Relaxed structures from a DFT study of these cases:
- an O vacancy with added H and OH near the interface of SiO2 on Si(001) (model 3)
- an O vacancy near the interface of SiO2 on Si(001) (model 3)

They can include metastable forms and reference structures, such as a clean host or a free molecule. Learned potentials proposed many of the starting structures, and made any amorphous part.

A periodic cell (H8O69Si133), relaxed in r2SCAN:
210
Lattice="10.8886 0 0 0 10.8886 0 0.5359 0.1607 30.0152" pbc="T T T"
O 2.815 8.2 0.137
O 8.325 2.71 0.232
Si 4.399 4.12 0.62
Si 1.658 7.11 0.594
Si 3.937 9.321 0.611
Si 1.286 1.306 0.702
Si 9.148 9.11 0.732
Si 7.251 1.571 0.759
Si 9.434 3.786 0.821
Si 7.454 7.391 0.761
Si 2.817 5.419 1.841
Si 5.577 8.218 1.939
Si 2.829 0.044 1.952
Si 5.677 2.783 2.043
Si 8.323 5.529 1.961
Si 0.094 8.216 1.963
Si 8.3 10.854 2.087
Si 0.041 2.628 2.17
Si 4.226 1.396 3.318
Si 1.486 4.097 3.319
Si 4.22 6.771 3.259
Si 1.459 9.578 3.34
Si 6.983 4.173 3.395
Si 9.714 6.8 3.373
Si 6.842 9.576 3.405
Si 9.628 1.276 3.515
Si 2.851 8.163 4.635
Si 2.855 2.747 4.689
Si 0.161 5.443 4.737
Si 5.556 5.476 4.722
Si 8.279 8.176 4.69
Si 5.53 0.052 4.762
Si 8.29 2.747 4.76
Si 0.144 10.856 4.813
Si 1.502 1.384 6.092
Si 6.911 1.403 6.115
Si 4.206 4.102 6.079
Si 9.678 4.085 6.103
Si 1.517 6.825 6.069
Si 6.927 6.832 6.083
Si 4.172 9.528 6.064
Si 9.63 9.504 6.112
Si 8.293 5.452 7.435
Si 5.555 8.194 7.44
Si 11.015 8.153 7.445
Si 2.834 10.893 7.446
Si 0.137 2.723 7.469
Si 5.556 2.756 7.465
Si 2.857 5.466 7.452
Si 8.282 10.906 7.456
Si 4.193 1.378 8.797
Si 9.648 1.368 8.836
Si 1.501 4.089 8.815
Si 6.935 4.109 8.821
Si 4.215 6.828 8.829
Si 9.661 6.793 8.806
Si 1.467 9.533 8.811
Si 6.906 9.556 8.815
Si 8.278 8.16 10.133
Si 2.864 2.736 10.183
Si 8.281 2.74 10.195
Si 11.017 5.428 10.169
Si 5.586 5.469 10.192
Si 2.836 8.192 10.184
Si 5.54 10.933 10.168
Si 11.008 10.883 10.193
Si 1.506 1.364 11.535
Si 1.495 6.778 11.526
Si 9.61 9.502 11.511
Si 4.187 9.586 11.543
Si 6.871 1.407 11.553
Si 4.238 4.096 11.556
Si 9.66 4.093 11.559
Si 6.95 6.83 11.558
Si 10.947 8.086 12.84
Si 8.2 10.857 12.829
Si 11.033 2.709 12.88
Si 2.898 5.46 12.91
Si 8.304 5.455 12.94
Si 5.574 8.233 12.862
Si 5.564 2.78 13.001
Si 2.849 10.934 12.959
Si 9.576 1.316 14.107
Si 1.424 9.44 14.122
Si 1.534 4.064 14.233
Si 4.283 6.877 14.243
Si 9.648 6.79 14.346
Si 6.876 9.564 14.301
Si 4.209 1.417 14.397
Si 6.964 4.156 14.38
Si 10.884 10.746 15.396
Si 2.804 8.188 15.517
Si 8.37 2.683 15.591
Si 11.076 5.384 15.618
Si 3.032 2.985 15.733
Si 5.75 5.723 15.714
Si 8.268 8.217 15.651
Si 5.579 10.948 15.756
O 1.069 0.891 16.085
Si 10.119 3.627 16.842
Si 4.155 4.614 16.901
Si 1.762 6.589 16.883
Si 3.969 9.646 16.902
Si 9.426 9.754 16.937
Si 7.293 1.178 17.038
O 2.348 2.607 17.237
Si 6.9 7.158 17.234
Si 0.849 1.98 17.265
O 2.965 5.635 17.433
O 8.375 10.906 17.453
H 3.052 10.553 17.646
H 4.697 3.927 18.082
H 9.718 4.014 18.21
O 1.067 7.242 18.199
O 10.001 9.021 18.29
O 6.918 1.984 18.414
Si 5.349 8.52 18.361
O 0.45 1.135 18.587
O 7.486 4.567 18.85
O 9.553 6.463 18.958
Si 10.626 7.688 18.981
Si 7.963 6.104 19.114
O 6.013 9.769 19.219
Si 6.957 3.177 19.504
O 4.735 7.488 19.5
Si 10.952 1.062 20.149
O 5.455 3.356 20.102
O 9.375 0.765 20.356
O 11.075 8.059 20.488
O 4.837 0.841 20.662
O 7.927 2.793 20.741
O 7.693 6.389 20.716
Si 5.669 10.353 20.697
O 0.494 2.476 20.795
O 0.807 10.665 20.82
O 3.087 2.739 21.047
Si 4.643 2.382 21.113
Si 4.484 7.666 21.095
H 7.963 3.475 21.424
O 1.552 4.852 21.41
O 2.984 7.17 21.438
O 7.078 10.615 21.423
O 4.763 9.229 21.456
Si 11.022 9.339 21.479
Si 1.656 3.227 21.623
Si 8.632 10.956 21.62
O 9.455 9.574 21.836
O 5.485 6.76 21.985
Si 6.98 6.202 22.163
Si 2.32 5.969 22.297
O 5.237 2.596 22.611
O 6.982 4.617 22.589
O 0.926 9.042 22.849
O 8.775 0.939 22.971
O 3.507 5.176 23.066
O 1.416 2.799 23.159
O 7.676 7.007 23.377
Si 6.203 3.513 23.524
O 1.374 6.559 23.463
H 1.901 3.239 23.865
Si 0.707 7.93 23.996
O 10.043 7.638 24.216
O 7.23 2.558 24.318
Si 8.122 1.206 24.416
O 5.351 4.325 24.632
Si 3.938 5.103 24.616
Si 8.587 7.213 24.701
O 7.215 10.816 24.881
O 2.761 4.221 25.308
O 4.087 6.569 25.27
O 9.342 1.465 25.445
O 1.335 8.437 25.379
O 8.67 5.807 25.52
O 8.026 8.402 25.658
O 5.494 8.813 25.672
H 2.76 10.508 25.741
Si 6.923 9.57 25.889
O 0.773 2.704 26.147
Si 4.593 7.649 26.375
Si 2.146 9.366 26.427
Si 10.168 2.229 26.598
Si 2.051 3.575 26.609
O 9.359 3.595 26.961
Si 8.971 5.173 26.983
O 3.314 8.394 27.037
O 3.133 2.614 27.322
O 5.312 4.141 27.403
O 6.942 10.192 27.392
O 5.449 6.817 27.479
O 1.655 4.783 27.595
O 1.137 9.934 27.562
O 5.382 1.437 27.725
O 10.201 6.018 27.653
O 10.355 1.153 27.805
O 7.628 5.332 27.863
Si 4.583 2.813 28.002
Si 6.039 5.434 28.088
Si 6.165 0.224 28.474
Si 0.584 5.532 28.543
Si 11.039 10.76 28.547
O 9.932 9.742 29.168
O 1.37 6.738 29.278
H 7.697 7.315 29.343
O 5.116 10.177 29.284
O 7.222 0.924 29.471
O 4.429 3.109 29.588
O 10.903 4.458 29.6
H 2.353 2.425 29.744
O 5.745 5.371 29.688
O 0.956 0.376 29.85

A periodic cell (H8O69Si133, charge +2), relaxed in r2SCAN:
210
Lattice="10.8886 0 0 0 10.8886 0 0.5359 0.1607 30.0152" pbc="T T T"
O 2.818 8.201 0.135
O 8.324 2.708 0.236
Si 4.415 4.117 0.622
Si 1.663 7.111 0.589
Si 3.942 9.322 0.594
Si 1.286 1.309 0.701
Si 9.149 9.104 0.723
Si 7.257 1.565 0.763
Si 9.433 3.784 0.819
Si 7.455 7.385 0.751
Si 2.822 5.416 1.831
Si 2.831 0.041 1.942
Si 5.577 8.213 1.926
Si 5.679 2.773 2.048
Si 8.317 5.525 1.956
Si 0.093 8.212 1.958
Si 8.307 10.846 2.086
Si 0.041 2.629 2.169
Si 4.218 6.766 3.25
Si 4.222 1.387 3.311
Si 1.486 4.096 3.307
Si 1.457 9.577 3.33
Si 6.979 4.168 3.393
Si 9.709 6.795 3.363
Si 6.839 9.569 3.393
Si 9.63 1.272 3.511
Si 2.844 8.155 4.622
Si 5.522 0.04 4.749
Si 2.844 2.736 4.674
Si 0.152 5.435 4.723
Si 5.545 5.466 4.717
Si 8.27 8.167 4.678
Si 8.284 2.739 4.752
Si 0.142 10.85 4.809
Si 1.497 1.381 6.088
Si 6.9 1.391 6.098
Si 4.186 4.086 6.067
Si 9.669 4.081 6.091
Si 1.503 6.818 6.051
Si 6.916 6.824 6.072
Si 4.165 9.517 6.051
Si 9.619 9.496 6.098
Si 5.535 2.733 7.446
Si 8.278 5.442 7.421
Si 2.832 5.451 7.433
Si 10.997 8.139 7.426
Si 5.542 8.181 7.429
Si 2.827 10.878 7.434
Si 8.265 10.891 7.439
Si 11.012 2.72 7.46
Si 4.191 1.346 8.794
Si 9.629 1.359 8.809
Si 1.472 4.093 8.815
Si 6.905 4.093 8.789
Si 4.191 6.807 8.802
Si 9.637 6.791 8.794
Si 1.451 9.517 8.786
Si 6.897 9.537 8.805
Si 2.852 2.721 10.147
Si 8.259 8.149 10.138
Si 8.238 2.719 10.155
Si 10.973 5.435 10.174
Si 5.566 5.457 10.162
Si 2.808 8.16 10.155
Si 5.535 10.89 10.179
Si 10.979 10.86 10.155
Si 1.481 1.347 11.47
Si 6.879 1.373 11.55
Si 4.222 4.077 11.517
Si 9.559 4.104 11.521
Si 1.448 6.799 11.53
Si 6.912 6.812 11.545
Si 4.187 9.496 11.527
Si 9.592 9.507 11.509
Si 10.947 2.688 12.753
Si 2.874 5.449 12.849
Si 10.918 8.129 12.874
Si 5.553 8.155 12.917
Si 8.202 10.836 12.87
Si 2.821 10.874 12.86
Si 5.569 2.769 12.956
Si 8.216 5.449 12.96
Si 9.599 1.34 14.122
Si 1.411 4.079 14.07
Si 1.44 9.475 14.167
Si 4.274 1.283 14.26
Si 4.229 6.761 14.282
Si 9.575 6.812 14.324
Si 6.868 9.526 14.323
Si 6.9 4.11 14.427
Si 2.517 2.4 15.26
Si 10.979 10.88 15.448
Si 11.032 5.41 15.535
Si 2.821 8.169 15.509
Si 8.391 2.69 15.613
Si 8.223 8.186 15.723
Si 5.468 5.428 15.841
Si 5.568 10.911 15.771
O 1.278 1.296 16.009
Si 1.646 6.648 16.817
Si 10.095 3.761 16.889
Si 3.946 9.628 16.92
Si 7.256 1.22 17.029
O 2.598 2.976 16.953
Si 9.417 9.823 17.011
Si 3.735 4.391 17.302
Si 6.759 7.041 17.258
Si 0.968 2.295 17.367
O 2.677 5.58 17.526
O 8.36 10.977 17.469
H 2.978 10.556 17.578
O 0.923 7.389 18.047
H 9.771 4.151 18.271
O 6.832 2.06 18.357
Si 5.305 8.504 18.398
O 9.953 9.164 18.404
O 0.766 1.299 18.604
H 4.252 3.9 18.572
O 7.553 4.561 18.834
O 9.486 6.57 18.935
Si 10.575 7.771 18.992
Si 7.923 6.122 19.152
O 6.027 9.766 19.172
Si 6.987 3.2 19.517
O 4.691 7.512 19.552
Si 11.159 1.109 20.181
O 5.525 3.425 20.16
O 9.55 0.891 20.37
O 11.176 8.056 20.455
O 4.939 0.89 20.608
H 8.778 2.391 20.576
O 7.665 6.401 20.729
Si 5.749 10.39 20.657
O 0.621 2.526 20.835
O 7.916 2.792 20.756
O 0.949 10.651 20.755
O 3.173 2.769 21.023
Si 4.728 2.404 21.15
Si 4.516 7.729 21.167
O 7.208 10.647 21.275
O 1.65 4.899 21.444
O 3.018 7.251 21.529
O 4.843 9.3 21.454
Si 11.142 9.335 21.453
Si 8.739 10.972 21.592
Si 1.784 3.286 21.683
O 9.567 9.598 21.716
O 5.521 6.835 22.037
Si 6.998 6.219 22.213
Si 2.386 6.017 22.373
O 5.297 2.568 22.643
O 6.949 4.664 22.639
O 0.995 9.056 22.839
O 8.838 0.909 22.957
O 3.574 5.203 23.109
O 1.562 2.808 23.193
O 7.75 7.049 23.369
O 1.409 6.583 23.517
Si 6.261 3.511 23.553
H 1.984 3.258 23.937
Si 0.754 7.972 24.027
O 10.086 7.705 24.227
O 7.31 2.553 24.306
Si 8.177 1.192 24.414
O 5.373 4.257 24.681
Si 3.991 5.085 24.669
Si 8.638 7.236 24.715
O 7.26 10.803 24.857
O 2.776 4.224 25.32
O 4.148 6.55 25.316
O 9.405 1.436 25.43
O 1.392 8.516 25.38
O 8.721 5.817 25.506
O 8.062 8.407 25.68
O 5.528 8.811 25.677
H 2.834 10.556 25.816
Si 6.954 9.574 25.891
O 0.8 2.7 26.148
Si 4.635 7.655 26.406
Si 2.203 9.404 26.467
Si 10.196 2.221 26.597
Si 2.071 3.569 26.626
O 9.375 3.585 26.936
Si 8.996 5.166 26.97
O 3.351 8.399 27.056
O 3.155 2.607 27.328
O 5.311 4.164 27.42
O 6.966 10.213 27.385
O 5.49 6.84 27.524
O 1.677 4.773 27.616
O 10.222 6.008 27.647
O 1.175 9.944 27.597
O 5.412 1.454 27.728
O 10.373 1.154 27.811
O 7.651 5.323 27.845
Si 4.602 2.821 28.008
Si 6.067 5.439 28.104
Si 6.179 0.229 28.471
Si 0.597 5.527 28.547
Si 11.048 10.761 28.558
O 9.938 9.736 29.164
O 1.374 6.74 29.281
H 7.705 7.305 29.334
O 5.122 10.178 29.27
O 7.23 0.908 29.487
O 4.439 3.107 29.597
O 10.907 4.46 29.608
H 2.354 2.418 29.734
O 5.789 5.359 29.709
O 0.935 0.375 29.883

A periodic cell (H8O69Si133), relaxed in r2SCAN:
210
Lattice="10.8886 0 0 0 10.8886 0 0.5359 0.1607 30.0152" pbc="T T T"
O 2.814 8.199 0.139
O 8.323 2.71 0.233
Si 4.407 4.111 0.629
Si 1.659 7.107 0.595
Si 3.937 9.319 0.612
Si 1.29 1.301 0.711
Si 9.146 9.106 0.735
Si 7.254 1.568 0.766
Si 9.435 3.782 0.821
Si 7.454 7.387 0.758
Si 2.819 5.415 1.838
Si 5.577 8.216 1.936
Si 2.835 0.043 1.956
Si 8.324 5.527 1.958
Si 0.094 8.213 1.962
Si 5.681 2.777 2.053
Si 8.302 10.85 2.09
Si 0.041 2.626 2.171
Si 4.227 1.394 3.322
Si 1.485 4.096 3.315
Si 4.218 6.77 3.255
Si 1.457 9.578 3.336
Si 6.985 4.174 3.395
Si 9.712 6.799 3.37
Si 6.839 9.575 3.403
Si 9.627 1.275 3.515
Si 2.848 8.162 4.629
Si 2.852 2.746 4.685
Si 0.158 5.442 4.732
Si 5.554 5.477 4.717
Si 8.275 8.175 4.685
Si 5.528 0.05 4.761
Si 8.289 2.747 4.758
Si 0.143 10.855 4.809
Si 1.498 1.385 6.087
Si 6.907 1.404 6.109
Si 4.201 4.104 6.07
Si 9.675 4.086 6.098
Si 1.512 6.827 6.06
Si 6.923 6.833 6.078
Si 4.168 9.527 6.059
Si 9.625 9.505 6.105
Si 2.852 5.468 7.441
Si 8.288 5.452 7.427
Si 5.55 8.194 7.433
Si 11.009 8.154 7.435
Si 2.829 10.894 7.439
Si 8.278 10.907 7.447
Si 0.132 2.724 7.462
Si 5.548 2.758 7.454
Si 4.187 1.382 8.788
Si 9.64 1.369 8.825
Si 1.495 4.094 8.802
Si 6.925 4.109 8.809
Si 4.206 6.83 8.818
Si 9.655 6.796 8.795
Si 1.459 9.535 8.8
Si 6.9 9.559 8.804
Si 8.271 8.164 10.12
Si 2.856 2.741 10.168
Si 8.267 2.739 10.18
Si 11.01 5.431 10.155
Si 5.576 5.47 10.177
Si 2.826 8.194 10.172
Si 5.535 10.937 10.156
Si 10.999 10.884 10.18
Si 1.494 1.372 11.514
Si 6.865 1.406 11.546
Si 4.229 4.099 11.543
Si 9.644 4.097 11.533
Si 1.484 6.782 11.513
Si 6.938 6.833 11.538
Si 9.6 9.507 11.499
Si 4.178 9.592 11.525
Si 10.935 8.09 12.826
Si 5.566 8.239 12.841
Si 8.192 10.855 12.826
Si 11.008 2.711 12.85
Si 2.886 5.463 12.894
Si 8.289 5.457 12.913
Si 2.84 10.944 12.933
Si 5.554 2.782 12.988
Si 9.567 1.323 14.098
Si 1.414 9.457 14.093
Si 1.497 4.071 14.196
Si 4.273 6.889 14.221
Si 9.619 6.797 14.322
Si 6.861 9.561 14.295
Si 4.191 1.421 14.378
Si 6.956 4.161 14.359
Si 10.878 10.75 15.383
Si 2.796 8.213 15.485
Si 8.355 2.688 15.579
Si 11.048 5.396 15.582
Si 2.992 2.997 15.681
Si 5.758 5.743 15.685
Si 8.244 8.204 15.654
Si 5.561 10.95 15.74
O 1.068 0.874 16.096
Si 10.116 3.633 16.813
Si 4.116 4.655 16.802
Si 1.725 6.624 16.826
Si 3.967 9.642 16.899
Si 9.416 9.748 16.916
Si 7.278 1.173 17.016
Si 0.844 1.989 17.248
O 2.346 2.619 17.212
O 2.933 5.662 17.346
Si 6.895 7.138 17.261
O 8.366 10.9 17.426
H 3.051 10.547 17.648
O 4.783 3.954 18.108
H 9.749 4.019 18.19
O 1.06 7.271 18.161
O 9.99 9.038 18.285
O 6.909 1.949 18.399
Si 5.339 8.516 18.373
O 0.428 1.173 18.584
H 4.169 3.527 18.714
O 7.573 4.527 18.885
O 9.567 6.472 18.946
Si 10.627 7.703 18.962
Si 7.989 6.075 19.133
O 5.98 9.779 19.234
Si 7.091 3.11 19.522
O 4.72 7.495 19.515
Si 10.998 1.104 20.161
O 5.7 3.232 20.345
O 9.411 0.914 20.454
H 8.112 2.744 20.491
O 11.091 8.069 20.468
O 7.73 6.369 20.73
Si 5.689 10.332 20.733
O 4.793 0.781 20.788
O 0.63 2.491 20.783
O 0.819 10.671 20.791
O 3.225 2.834 21.032
Si 4.528 7.63 21.122
Si 4.734 2.328 21.256
O 1.598 4.864 21.442
O 7.117 10.684 21.382
O 3.015 7.187 21.487
O 4.873 9.169 21.526
Si 11.042 9.345 21.458
Si 1.771 3.246 21.631
Si 8.664 10.99 21.649
O 9.475 9.603 21.804
O 5.505 6.665 21.965
Si 7.009 6.127 22.166
Si 2.349 5.984 22.34
O 7.006 4.557 22.609
O 5.244 2.521 22.782
O 0.929 9.048 22.835
O 8.761 0.952 23.013
O 3.526 5.179 23.109
O 1.564 2.753 23.151
O 7.684 6.97 23.374
O 1.383 6.573 23.489
Si 6.249 3.504 23.597
H 2.024 3.195 23.873
Si 0.707 7.948 23.998
O 10.04 7.659 24.211
O 7.269 2.568 24.426
Si 8.134 1.2 24.475
O 5.399 4.362 24.676
Si 3.968 5.102 24.654
Si 8.591 7.199 24.694
O 7.222 10.803 24.907
O 2.799 4.197 25.332
O 4.079 6.572 25.304
O 1.331 8.475 25.374
O 9.373 1.42 25.489
O 8.7 5.795 25.515
O 8.015 8.376 25.659
O 5.488 8.814 25.702
H 2.779 10.521 25.764
Si 6.926 9.554 25.909
O 0.786 2.697 26.154
Si 4.586 7.652 26.405
Si 2.149 9.38 26.438
Si 10.186 2.223 26.624
Si 2.065 3.563 26.624
O 9.368 3.587 26.966
Si 8.979 5.166 26.983
O 3.302 8.397 27.056
O 3.134 2.597 27.349
O 5.305 4.137 27.419
O 6.957 10.176 27.412
O 5.442 6.816 27.509
O 1.661 4.779 27.599
O 1.137 9.945 27.571
O 5.395 1.432 27.727
O 10.203 6.011 27.66
O 7.627 5.329 27.849
O 10.379 1.174 27.852
Si 4.589 2.801 28.016
Si 6.041 5.428 28.098
Si 6.171 0.217 28.481
Si 0.589 5.526 28.547
Si 11.046 10.761 28.569
O 9.931 9.742 29.173
O 1.372 6.735 29.279
H 7.7 7.311 29.34
O 5.113 10.175 29.284
O 7.223 0.917 29.481
O 4.44 3.092 29.603
O 10.909 4.451 29.602
H 2.346 2.411 29.739
O 5.763 5.355 29.701
O 0.965 0.349 29.881

A periodic cell (H8O69Si133, charge +1, net moment 1 μB), relaxed in r2SCAN:
210
Lattice="10.8886 0 0 0 10.8886 0 0.5359 0.1607 30.0152" pbc="T T T"
O 2.814 8.204 0.144
O 8.327 2.71 0.238
Si 4.405 4.113 0.606
Si 1.658 7.109 0.578
Si 3.938 9.325 0.601
Si 1.287 1.3 0.684
Si 7.254 1.567 0.75
Si 7.453 7.387 0.745
Si 9.146 9.108 0.712
Si 9.438 3.789 0.808
Si 2.823 5.418 1.836
Si 5.581 8.217 1.933
Si 2.83 0.047 1.951
Si 5.676 2.777 2.045
Si 8.32 5.53 1.958
Si 0.091 8.216 1.958
Si 8.308 10.849 2.085
Si 0.053 2.631 2.159
Si 4.22 6.773 3.245
Si 4.227 1.393 3.313
Si 1.49 4.099 3.308
Si 1.457 9.579 3.326
Si 6.98 4.173 3.383
Si 9.713 6.8 3.364
Si 6.844 9.575 3.396
Si 9.633 1.282 3.497
Si 2.852 8.164 4.634
Si 2.856 2.748 4.689
Si 0.162 5.443 4.733
Si 5.556 5.481 4.721
Si 8.28 8.177 4.692
Si 5.532 0.052 4.761
Si 8.29 2.749 4.758
Si 0.144 10.856 4.81
Si 1.501 1.385 6.083
Si 6.913 1.403 6.106
Si 4.207 4.105 6.07
Si 9.679 4.087 6.094
Si 1.517 6.826 6.06
Si 6.927 6.834 6.078
Si 4.174 9.529 6.056
Si 9.63 9.508 6.106
Si 8.295 5.453 7.436
Si 5.554 8.195 7.443
Si 11.018 8.154 7.445
Si 2.836 10.893 7.447
Si 0.136 2.724 7.471
Si 5.558 2.759 7.464
Si 2.858 5.468 7.453
Si 8.282 10.909 7.459
Si 4.193 1.382 8.79
Si 9.647 1.371 8.833
Si 1.501 4.091 8.809
Si 6.936 4.11 8.816
Si 4.213 6.83 8.825
Si 9.662 6.795 8.8
Si 1.468 9.535 8.806
Si 6.904 9.559 8.811
Si 8.278 8.162 10.134
Si 2.865 2.739 10.184
Si 8.28 2.744 10.201
Si 11.018 5.43 10.173
Si 5.586 5.47 10.194
Si 2.835 8.194 10.191
Si 5.538 10.936 10.172
Si 11.008 10.884 10.194
Si 1.506 1.367 11.527
Si 1.493 6.78 11.527
Si 9.609 9.505 11.508
Si 4.184 9.59 11.543
Si 6.868 1.412 11.552
Si 4.237 4.099 11.552
Si 9.658 4.098 11.559
Si 6.951 6.833 11.552
Si 10.945 8.09 12.845
Si 8.198 10.859 12.829
Si 11.035 2.708 12.881
Si 2.896 5.46 12.914
Si 8.301 5.463 12.944
Si 5.575 8.234 12.863
Si 5.561 2.784 13.006
Si 2.844 10.94 12.962
Si 9.576 1.318 14.102
Si 1.419 9.447 14.124
Si 1.532 4.063 14.232
Si 4.285 6.877 14.239
Si 6.874 9.567 14.298
Si 4.201 1.422 14.396
Si 6.96 4.163 14.378
Si 9.642 6.801 14.35
Si 10.875 10.747 15.409
Si 2.809 8.194 15.508
Si 8.369 2.687 15.581
Si 11.071 5.384 15.612
Si 3.028 2.988 15.745
Si 5.747 5.726 15.72
Si 8.261 8.228 15.663
Si 5.572 10.948 15.747
O 1.057 0.897 16.09
Si 10.111 3.632 16.841
Si 4.148 4.622 16.911
Si 1.758 6.597 16.861
Si 3.967 9.65 16.901
Si 7.272 1.196 17.022
Si 9.408 9.772 16.96
O 2.338 2.608 17.243
Si 6.895 7.161 17.236
Si 0.838 1.984 17.272
O 2.956 5.647 17.425
O 8.364 10.937 17.466
H 3.043 10.563 17.629
H 4.68 3.94 18.096
O 1.046 7.275 18.15
H 9.707 4.019 18.208
O 9.977 9.041 18.316
O 6.853 2.038 18.354
Si 5.35 8.528 18.364
O 0.423 1.138 18.591
O 7.487 4.581 18.822
O 9.55 6.468 18.941
Si 10.62 7.691 18.968
Si 7.96 6.112 19.119
O 6.028 9.781 19.201
Si 6.923 3.208 19.485
O 4.732 7.507 19.501
O 5.441 3.416 20.104
Si 10.998 1.064 20.169
O 9.398 0.843 20.45
O 11.118 8.032 20.466
O 4.887 0.881 20.614
H 8.63 2.296 20.583
O 7.677 6.418 20.701
Si 5.679 10.377 20.676
O 0.532 2.482 20.793
O 7.832 2.821 20.752
O 0.819 10.642 20.801
Si 4.668 2.406 21.114
O 3.105 2.732 21.061
Si 4.488 7.704 21.1
O 1.584 4.862 21.422
O 2.995 7.189 21.447
O 4.737 9.28 21.426
O 7.095 10.6 21.412
Si 11.052 9.304 21.459
Si 1.685 3.24 21.639
Si 8.643 10.9 21.66
O 9.472 9.525 21.767
O 5.506 6.845 22.002
Si 6.986 6.231 22.165
Si 2.353 5.979 22.31
O 5.268 2.587 22.605
O 6.932 4.683 22.622
O 0.932 9.034 22.84
O 8.804 0.849 23.019
O 3.547 5.187 23.068
O 1.424 2.803 23.166
O 7.727 7.05 23.35
Si 6.234 3.52 23.507
O 1.408 6.563 23.482
H 1.9 3.241 23.88
Si 0.735 7.934 24.006
O 7.276 2.566 24.29
O 10.079 7.641 24.259
Si 8.124 1.2 24.436
Si 3.965 5.079 24.62
O 5.347 4.258 24.654
Si 8.604 7.225 24.696
O 7.189 10.832 24.908
O 2.755 4.223 25.297
O 4.119 6.539 25.294
O 1.379 8.475 25.367
O 9.341 1.447 25.473
O 8.66 5.815 25.516
O 8.038 8.413 25.654
O 5.499 8.803 25.681
H 2.818 10.525 25.791
Si 6.924 9.566 25.893
O 0.78 2.695 26.147
Si 4.607 7.635 26.385
Si 2.182 9.375 26.44
Si 10.175 2.228 26.603
Si 2.058 3.571 26.598
O 9.372 3.599 26.961
Si 8.977 5.176 26.97
O 3.327 8.377 27.054
O 3.145 2.614 27.311
O 5.327 4.145 27.412
O 6.947 10.173 27.407
O 5.468 6.822 27.505
O 1.665 4.772 27.599
O 10.211 6.023 27.637
O 1.159 9.934 27.575
O 5.396 1.44 27.722
O 10.373 1.163 27.824
O 7.648 5.33 27.875
Si 4.593 2.814 27.99
Si 6.059 5.434 28.092
Si 6.169 0.222 28.466
Si 0.589 5.532 28.525
Si 11.048 10.757 28.543
O 9.934 9.737 29.156
O 1.374 6.739 29.268
H 7.696 7.309 29.33
O 5.11 10.189 29.285
O 7.225 0.915 29.474
O 4.428 3.104 29.583
O 10.902 4.473 29.597
H 2.349 2.402 29.709
O 5.766 5.363 29.698
O 0.945 0.352 29.873
